| compound | symmetry | case | functional | remark | result |
|---|---|---|---|---|---|
| Cu2O(s) | Pn-3m | etch reaction 1/2 Cu2O(s) + HCl(g) + 2 CO(g) → CuCl(CO)2(g) + 0.5 H2O(g) | r2SCAN+rVV10 | - | overall ΔE per removed atom -0.93 eV |
| a-InGaZnO (In:Ga:Zn = 4:1:1) | - | O atom (of a hydroxyl; neighbours In at 2.15 Å (which has 6 O), In at 2.16 Å (5 O); H at 0.978 Å; 0.98 Å from the defect) at interstitial H (charge -1; as a hydroxyl; nearest metals In at 2.6 Å, In at 2.7 Å, In at 2.8 Å, Zn at 3.2 Å and In at 3.2 Å) | LAK on r2SCAN geometries | such values missed their lab check; a learned potential made the glass; it may ionize in a larger cell; metals trap two of the electrons, and in HSE06 such forms are almost never as stable as charge +1 | ¹⁷O quadrupolar coupling constant C_Q -6.52 MHz; η (EFG) 0.63 |
| 2H-MoS2 | P63/mmc | C on S's site next to Re on Mo's site, 2H polytype, at the measured lattice, charge -1, Cs symmetry, local vibrational mode: the 2nd highest of 3 | PBEsol | - | harm. freq. 594 cm-1 |
| single O vacancy near where noncrystalline Al2O3 meets the (11-20) face of ZnO | - | 5.5 Å inside the ZnO layer from interface no. 1, 4-fold Zn coordination | r2SCAN | one site in one model; a metastable level in HSE06; the same calculation in HSE06 missed its lab check | Fermi level position above the ZnO VBM where the stable charge state changes between +2 and +1 0.93 eV; Fermi level position above the ZnO VBM where the stable charge state changes between +1 and 0 0.38 eV |
| diamond-cubic Ge | Fd-3m | S on Ge's site next to interstitial F, in its lowest form at each charge | DD-r2SCAN | - | relaxation volume ΔV_rel of the +1 charge state, Fermi energy at the valence band edge 12.8 Å3; defect relaxation volume in charge state +1 at EF = E_CBM 20.6 Å3; linear strain dependence of the formation energy under in-plane biaxial tension on (001), defect charge +1, Fermi level pinned at the valence band edge -77 meV/%; minimum ∂E_form/∂ε over orientations, uniaxial tension along [110] with lateral relaxation, charge state +1, Fermi level at Ev -52 meV/%; maximum strain derivative of the defect formation energy over orientations, uniaxial tension along [110], charge state +1, Fermi level at the VBM -24 meV/% |
| wet-etch step in which aqueous H2O2 breaks the Ge-O bond of the GeO2 cluster model GeF3-OGe(OH)3 while keeping its own O-O bond | - | associative pathway, 3 additional explicit waters, etchant concentration 1 mol/L | ωB97M-V/SMD//B3LYP-D4 | this method missed its lab check; the change with temperature is unreliable | Gibbs free energy of activation ΔG‡ at 80 °C for the greatest climb from the reactants or any previously reached minimum (whether or not on the path) 47.0 kJ mol⁻¹; log10(k_Eyring/s⁻¹) per bond at 80 °C with 1 mol/L etchant 5.9 |
| gas-phase oxygen atom transfer (OAT) reaction of Ru(CO)3 with N2O forming RuO(CO)3 and N2 | - | - | r2SCAN-D4//ωB97X-D3(BJ) | the same calculation in ωB97M-V missed its lab check on activation energies; spin-contaminated; a far lower saddle may exist | ΔH‡ (298 K, singlet path, vs. separated reactants) -7.9 kJ mol⁻¹ |
| interstitial O near the Si(001)/HfO2 interface | - | 0.9 Å into the amorphous HfO2 from interface 2, the lower (001) face of Si against HfO2, bonded to 1 Hf + 1 Si at charge 0, bonded to 1 Hf + 1 Si at charge -2 | r2SCAN | one site in one model; one charge is only metastable; the glass itself may hold the carrier; the defect moves or rebonds away from this site; the same calculation in HSE06 missed its lab check | thermodynamic transition level ε(0/-2) relative to the Si valence band maximum 1.46 eV |